First-principles data

[hybrid DFT (HSE06)] AsNa2PS4 in P1 (remark: doubtful: it includes the strain energy of another functional's geometry): ΔH_mix relative to NaAsS2 (Cc) and NaPS2 (Cc) = -0.593 meV/atom